Simulation summary

r²SCAN gives NiP<sub>3</sub>Si<sub>2</sub> (space group Cmc2<sub>1</sub>) a frequency shift per unit pressure of the highest Gamma-point phonon of 5.76 cm⁻¹ per GPa, a mode Grüneisen parameter of the highest-frequency zone-center phonon of 1.29, a Raman pressure coefficient ∂ω/∂p (highest-frequency Raman line) of 5.76 cm⁻¹ per GPa, a minimum Grüneisen parameter of zone-center modes above 50 cm⁻¹ of -0.84, a B (hydrostatic compression) of 114 GPa and a highest Γ-point phonon frequency without LO–TO splitting of 509 1/cm. r²SCAN predicts that AlB2-type TiB2 (space group P6/mmm) has a frequency shift per unit pressure of the highest Gamma-point phonon of 4.25 cm⁻¹ per GPa, a mode Grüneisen parameter of the highest-frequency zone-center phonon of 1.23, a Raman pressure coefficient ∂ω/∂p (highest-frequency Raman line) of 4.25 cm⁻¹ per GPa, a minimum Grüneisen parameter of zone-center modes above 50 cm⁻¹ of 0.92, a B (hydrostatic compression) of 258 GPa and a highest Γ-point phonon frequency without LO–TO splitting of 890 1/cm.